Calculated properties

PbTh2O2 (space group P-3m1) by DFT (r2SCAN) (remark: the magnetic order is undecided) => total magnetic moment per atom 0.17 μB per atom